First-principles data

Q: What does r2SCAN+rVV10 give for a Cl atom (in ClGa; bonded to Ga) of reacted GaCl3 (split into ClGa (on Ru) and 2 × Cl (on Ru)) on bare (0001)-oriented ruthenium surface (adsorbate coverage of 0.99 per nm²) (remark: other products may be lower)?
A: The bond length Cl-Ga is 2.12 Å and the height above the adsorbate-free surface's top heavy atom is 4.1 Å.

Task: estimate the r2SCAN+rVV10 result for a Cl atom (bonded to Ga; accepting 2 H bonds from O) of intact adsorbed GaCl on hydroxylated α-Al2O3(0001) slab carrying 15.3 bridging OH groups per square nanometer of surface (adsorbate coverage of 0.73 per nm²) (remark: partly dissociated, with a bond stretched by over 18%).
Answer: bond length Cl-Ga 2.63 Å, shortest hydrogen-bond length from H to its acceptor (accepted from O) 2.01 Å and height above the adsorbate-free surface's top heavy atom 2.6 Å

Q: What does r2SCAN+rVV10 give for a Cl atom (bonded to Ga) of intact adsorbed GaCl3 on bare (111)-oriented iridium surface (adsorbate coverage of 0.98 per nm²) (remark: at best metastable, as a reacted form is lower)?
A: The bond length Cl-Ga is 2.13 Å and the height above the adsorbate-free surface's top heavy atom is 4.2 Å.